OH-terminated α-cristobalite SiO₂(101) with 4.9 OH nm⁻² as single silanols, reaction O-Si(SiCl3)Cl2* + OH → O-Si(SiCl3)Cl(OH)* + Cl (ligand's substitution by a radical; following O-H* + Si2Cl6 → O-Si(SiCl3)Cl2* + HCl; the grafted Si is bonded to one O of the surface; SiCl3 = trichlorosilyl), computational cell spanning 1.63 nm^2; transition-state theory on RPBE//r2SCAN+rVV10 (remark: not checked against measurements; a barrierless path may exist); base-10 logarithm of the forward reaction rate (s⁻¹ per vacant site) for the gaseous reactant at 1 Torr and 100 °C 0.9; base-10 logarithm of the forward reaction rate (s⁻¹ per vacant site) for the gaseous reactant at 1 Torr and 200 °C 1.3; base-10 logarithm of the forward reaction rate (s⁻¹ per vacant site) for the gaseous reactant at 1 Torr and 300 °C 1.6; base-10 logarithm of the forward reaction rate (s⁻¹ per vacant site) for the gaseous reactant at 1 Torr and 400 °C 1.8
clean (110)-oriented InSb surface, reaction SiH4(g) → SiH3* + H* (dissociative adsorption; SiH3 goes to the Sb atom and H to the In atom) at two bonded surface atoms (bare In and bare Sb), 1.80 nm² simulation cell; transition-state theory on r2SCAN+rVV10 (remark: this method missed its lab check on barriers); log₁₀ of the rate of crossing the barrier from the gas, per free site, in s⁻¹, at p = 1 Torr and T = 300 °C -6.0; log₁₀ of the rate of crossing the barrier from the gas, per free site, in s⁻¹, at p = 1 Torr and T = 400 °C -4.7; log₁₀ of the rate of crossing the barrier from the gas, per free site, in s⁻¹, at p = 1 Torr and T = 500 °C -3.7; common logarithm of the rate constant in s⁻¹ for the adsorbed reactant to cross the barrier at 300 °C 0.7; common logarithm of the rate constant in s⁻¹ for the adsorbed reactant to cross the barrier at 400 °C 2.3; common logarithm of the rate constant in s⁻¹ for the adsorbed reactant to cross the barrier at 500 °C 3.5
Si(110), with one H on each top Si atom, etch step (*Si)(*SiH)2Si• + BCl3(g) → (*Si)(*SiH)2SiCl + BCl2(g) (the dangling bond taking Cl from BCl3), 1.25 nm² cell; transition-state theory on RPBE//r2SCAN+rVV10 (remark: r2SCAN+rVV10 missed its lab check on barriers; semilocal DFT tends to lower or remove radicals' barriers); base-10 logarithm of the reaction rate in s⁻¹ per unoccupied site, starting from the gaseous reactant at 1 Torr and 25 °C -20.9; base-10 logarithm of the reaction rate in s⁻¹ per unoccupied site, starting from the gaseous reactant at 1 Torr and 250 °C -10.9; base-10 logarithm of the reaction rate in s⁻¹ per unoccupied site, starting from the gaseous reactant at 1 Torr and 600 °C -5.4
amorphous Si3N4 with 4.3 F and 4.3 NH per nm², etch step (*N)SiF3 + CF4(g) → *N(CF3) + SiF4(g) (CF4 breaking the last Si-N back bond; once the site has reacted with 2 HF), at the Si that starts bonded to F at 1.57, F at 1.58, F at 1.58 and N at 1.67 Å, whose 1.67 Å bond breaks, 1.16 nm² cell; transition-state theory on rev-vdW-DF2//r2SCAN+rVV10 (remark: r2SCAN+rVV10 missed its lab check on barriers; a structure isn't fully relaxed; its edge-sharing tetrahedra may be unusually reactive; one patch of a glass that a learned potential made; one site of one small amorphous model; the surface is metastable, as it has a lower form); base-10 logarithm of the reaction rate in s⁻¹ per unoccupied site, starting from the gaseous reactant at 1 Torr and 25 °C -50.5; base-10 logarithm of the reaction rate in s⁻¹ per unoccupied site, starting from the gaseous reactant at 1 Torr and 250 °C -28.1; base-10 logarithm of the reaction rate in s⁻¹ per unoccupied site, starting from the gaseous reactant at 1 Torr and 600 °C -15.9; log10 of the rate constant in s⁻¹ for passage from the adsorbed state through the TS at 25 °C -45.2; log10 of the rate constant in s⁻¹ for passage from the adsorbed state through the TS at 250 °C -21.0; log10 of the rate constant in s⁻¹ for passage from the adsorbed state through the TS at 600 °C -8.1
H-terminated Ge(110) (one H per surface Ge atom), etch step (*Ge)(*GeH)2Ge(NH2) + HCl(g) → (*Ge)(*GeH)GeCl(NH2) + *GeH2 (HCl breaking the Ge-Ge chain bond), lateral cell size: 1.36 nm²; transition-state theory on HSE06-D3(BJ)//r2SCAN+rVV10 with a ωB97M-V cluster correction (remark: r2SCAN+rVV10 missed its lab check on barriers; a higher saddle may lie on the way); base-10 logarithm of the reaction rate in s⁻¹ per unoccupied site, starting from the gaseous reactant at 1 Torr and 25 °C -23.1; base-10 logarithm of the reaction rate in s⁻¹ per unoccupied site, starting from the gaseous reactant at 1 Torr and 250 °C -12.0; base-10 logarithm of the reaction rate in s⁻¹ per unoccupied site, starting from the gaseous reactant at 1 Torr and 600 °C -6.0
monolayer h-BN, reaction ZnEt2 → ZnEt* + Et* (dissociative adsorption), 1.35 nm² cell; transition-state theory on rev-vdW-DF2//r2SCAN+rVV10 (remark: r2SCAN+rVV10 missed its lab check on barriers); base-10 logarithm of the forward reaction rate (s⁻¹ per vacant site) for the gaseous reactant at 1 Torr and 100 °C -13.8; base-10 logarithm of the forward reaction rate (s⁻¹ per vacant site) for the gaseous reactant at 1 Torr and 200 °C -10.9; base-10 logarithm of the forward reaction rate (s⁻¹ per vacant site) for the gaseous reactant at 1 Torr and 300 °C -9.0; base-10 logarithm of the forward reaction rate (s⁻¹ per vacant site) for the gaseous reactant at 1 Torr and 400 °C -7.6; lg(k/s⁻¹) for passage over the barrier from the adsorbed state at 100 °C -7.5; lg(k/s⁻¹) for passage over the barrier from the adsorbed state at 200 °C -3.5
a-InGaZnO₄ (6.9 OH/nm²), reaction OH* + NH3 → NH2* + H2O (surface group's replacement), computational cell spanning 1.16 nm^2; transition-state theory on HSE06-D3(BJ)//r2SCAN+rVV10 (remark: not checked against measurements; a higher saddle may lie on the way; one patch of a glass that a learned potential made; the barrier may be largely the molecule's release from another site; the products lie above the transition state); base-10 logarithm of the forward reaction rate (s⁻¹ per vacant site) for the gaseous reactant at 1 Torr and 200 °C 1.7; base-10 logarithm of the forward reaction rate (s⁻¹ per vacant site) for the gaseous reactant at 1 Torr and 300 °C 1.6; base-10 logarithm of the forward reaction rate (s⁻¹ per vacant site) for the gaseous reactant at 1 Torr and 400 °C 1.6; lg(k/s⁻¹) for passage over the barrier from the adsorbed state at 100 °C 1.0; lg(k/s⁻¹) for passage over the barrier from the adsorbed state at 200 °C 3.4; lg(k/s⁻¹) for passage over the barrier from the adsorbed state at 300 °C 4.9
LaF₃(0001) facet, ligand transfer F* + SnCl4 → Cl* + SnFCl3, which hands Cl to a top La atom (originally bonded to 9 F), in-plane supercell area: 1.33 nm2; transition-state theory on rev-vdW-DF2//r2SCAN+rVV10 (remark: r2SCAN+rVV10 missed its lab check on barriers; a lower path may exist; the products lie above the transition state); log10 of the rate per vacant site in s⁻¹ for barrier crossing from the gas phase, 1 Torr and 150 °C -2.2; log10 of the rate per vacant site in s⁻¹ for barrier crossing from the gas phase, 1 Torr and 250 °C -1.8; log10 of the rate per vacant site in s⁻¹ for barrier crossing from the gas phase, 1 Torr and 350 °C -1.5; lg(k/s⁻¹) at 150 °C, reactant already adsorbed -0.5; lg(k/s⁻¹) at 250 °C, reactant already adsorbed 1.9; lg(k/s⁻¹) at 350 °C, reactant already adsorbed 3.5
clean rutile GeO₂(110) surface, etch step *GeCl2 + HCl(g) → *GeCl2-Cl + H (on 1 O) (HCl splitting its H-Cl bond; once the site has reacted with 2 HCl), lateral cell size: 1.07 nm²; transition-state theory on r2SCAN+rVV10 (remark: not checked against measurements; sensitive to the slab's thickness); base-10 logarithm of the reaction rate in s⁻¹ per unoccupied site, starting from the gaseous reactant at 1 Torr and 25 °C -8.3; base-10 logarithm of the reaction rate in s⁻¹ per unoccupied site, starting from the gaseous reactant at 1 Torr and 250 °C -3.7; base-10 logarithm of the reaction rate in s⁻¹ per unoccupied site, starting from the gaseous reactant at 1 Torr and 600 °C -1.2; log10 of the rate constant in s⁻¹ for passage from the adsorbed state through the TS at 25 °C -7.2; log10 of the rate constant in s⁻¹ for passage from the adsorbed state through the TS at 250 °C 0.9; log10 of the rate constant in s⁻¹ for passage from the adsorbed state through the TS at 600 °C 5.3
otherwise adsorbate-free GaN(101̄0) surface, reaction NH3(g) + C2H5* → NH2* + C2H6(g) (exchange with a surface group; the molecule's H atom bonds to the surface group's C atom, and the rest of the molecule stays on the surface) at a surface Ga atom, next to an H-covered N atom, in-plane cell area 1.32 nm²; transition-state theory on HSE06-D3(BJ)//r2SCAN+rVV10 (remark: not checked against measurements); log₁₀ of the rate of crossing the barrier from the gas, per free site, in s⁻¹, at p = 1 Torr and T = 700 °C 2.1; log₁₀ of the rate of crossing the barrier from the gas, per free site, in s⁻¹, at p = 1 Torr and T = 900 °C 2.2; log₁₀ of the rate of crossing the barrier from the gas, per free site, in s⁻¹, at p = 1 Torr and T = 1100 °C 2.3; common logarithm of the rate constant in s⁻¹ for the adsorbed reactant to cross the barrier at 700 °C 5.1; common logarithm of the rate constant in s⁻¹ for the adsorbed reactant to cross the barrier at 900 °C 6.5; common logarithm of the rate constant in s⁻¹ for the adsorbed reactant to cross the barrier at 1100 °C 7.5
fluorine-passivated α-Al₂O₃(0001) with 15.3 fluorine atoms per nm², ligand transfer F* + AlCl2(CH3) → Cl* + AlFCl(CH3), which hands Cl to a top Al atom (originally bonded to 3 O and 3 F), in-plane supercell area: 1.37 nm2; transition-state theory on rev-vdW-DF2//r2SCAN+rVV10 (remark: r2SCAN+rVV10 missed its lab check on barriers; a surface atom is also pulled from its site; the products lie above the transition state); log10 of the rate per vacant site in s⁻¹ for barrier crossing from the gas phase, 1 Torr and 150 °C -13.8; log10 of the rate per vacant site in s⁻¹ for barrier crossing from the gas phase, 1 Torr and 250 °C -11.1; log10 of the rate per vacant site in s⁻¹ for barrier crossing from the gas phase, 1 Torr and 350 °C -9.2; lg(k/s⁻¹) at 150 °C, reactant already adsorbed -5.1; lg(k/s⁻¹) at 250 °C, reactant already adsorbed -1.8; lg(k/s⁻¹) at 350 °C, reactant already adsorbed 0.4
bare InP(111)A-(2×2), reaction CCl4(g) → CCl3* + Cl* (dissociative adsorption; CCl3 goes to the P atom and Cl to the In atom) at two bonded surface atoms (bare In and bare P), 1.80 nm² simulation cell; transition-state theory on HSE06-D3(BJ)//r2SCAN+rVV10 (remark: r2SCAN+rVV10 missed its lab check on barriers); log₁₀ of the rate of crossing the barrier from the gas, per free site, in s⁻¹, at p = 1 Torr and T = 400 °C 0.2; log₁₀ of the rate of crossing the barrier from the gas, per free site, in s⁻¹, at p = 1 Torr and T = 550 °C 0.8; log₁₀ of the rate of crossing the barrier from the gas, per free site, in s⁻¹, at p = 1 Torr and T = 700 °C 1.1; common logarithm of the rate constant in s⁻¹ for the adsorbed reactant to cross the barrier at 400 °C 6.9; common logarithm of the rate constant in s⁻¹ for the adsorbed reactant to cross the barrier at 550 °C 8.0; common logarithm of the rate constant in s⁻¹ for the adsorbed reactant to cross the barrier at 700 °C 8.8
hydroxylated rutile-SnO₂(110) carrying 4.7 terminal OH nm⁻² and 4.7 bridging OH nm⁻², reaction O-ZnMe* + H2O → O-Zn(OH)* + CH4 (co-reactant's ligand exchange; following O-H* + ZnMe2 → O-ZnMe* + CH4; the grafted Zn is bonded to one O and one OH of the surface), 1.29 nm² simulation cell; transition-state theory on rev-vdW-DF2//r2SCAN+rVV10 (remark: r2SCAN+rVV10 missed its lab check on barriers; sensitive to the slab's thickness); log₁₀ of the rate of crossing the barrier from the gas, per free site, in s⁻¹, at p = 1 Torr and T = 100 °C -4.2; log₁₀ of the rate of crossing the barrier from the gas, per free site, in s⁻¹, at p = 1 Torr and T = 200 °C -3.2; log₁₀ of the rate of crossing the barrier from the gas, per free site, in s⁻¹, at p = 1 Torr and T = 300 °C -2.5; log₁₀ of the rate of crossing the barrier from the gas, per free site, in s⁻¹, at p = 1 Torr and T = 400 °C -2.0; common logarithm of the rate constant in s⁻¹ for the adsorbed reactant to cross the barrier at 100 °C -1.5; common logarithm of the rate constant in s⁻¹ for the adsorbed reactant to cross the barrier at 200 °C 1.4
clean (001) surface of InAs in the β2(2×4) structure, reaction SiH4(g) → SiH3* + H* (dissociative adsorption; SiH3 goes to the As atom and H to the In atom) at a threefold atom at the trench's edge and the dimer atom that it bears (bare In and bare As), 2.96 nm² simulation cell; transition-state theory on RPBE//r2SCAN+rVV10 (remark: r2SCAN+rVV10 missed its lab check on barriers); log₁₀ of the rate of crossing the barrier from the gas, per free site, in s⁻¹, at p = 1 Torr and T = 400 °C -6.8; log₁₀ of the rate of crossing the barrier from the gas, per free site, in s⁻¹, at p = 1 Torr and T = 550 °C -4.9; log₁₀ of the rate of crossing the barrier from the gas, per free site, in s⁻¹, at p = 1 Torr and T = 700 °C -3.6
otherwise H-covered 4H-SiC(0001), reaction H(g) + Cl* → HCl(g) (abstraction by a radical) at a surface Si atom, next to an H-covered Si atom, in-plane cell area 0.98 nm²; transition-state theory on ωB97M-V//r2SCAN+rVV10 (remark: r2SCAN+rVV10 missed its lab check on barriers); log₁₀ of the rate of crossing the barrier from the gas, per free site, in s⁻¹, at p = 1 Torr and T = 1100 °C 2.5; log₁₀ of the rate of crossing the barrier from the gas, per free site, in s⁻¹, at p = 1 Torr and T = 1350 °C 3.0; log₁₀ of the rate of crossing the barrier from the gas, per free site, in s⁻¹, at p = 1 Torr and T = 1600 °C 3.4
H-covered InN(000-1), reaction Al(CH3)3(g) + H* → Al(CH3)2* + CH4(g) (exchange with a surface group; the molecule's C atom bonds to the surface group's H atom, and the rest of the molecule stays on the surface) at a surface N atom, H on three top atoms in four, 1.30 nm² cell; transition-state theory on rev-vdW-DF2//r2SCAN+rVV10 (remark: not checked against measurements); log₁₀ of the rate of crossing the barrier from the gas, per free site, in s⁻¹, at p = 1 Torr and T = 550 °C 4.3; log₁₀ of the rate of crossing the barrier from the gas, per free site, in s⁻¹, at p = 1 Torr and T = 700 °C 3.7; common logarithm of the rate constant in s⁻¹ for the adsorbed reactant to cross the barrier at 400 °C 4.2; common logarithm of the rate constant in s⁻¹ for the adsorbed reactant to cross the barrier at 550 °C 6.0; common logarithm of the rate constant in s⁻¹ for the adsorbed reactant to cross the barrier at 700 °C 7.3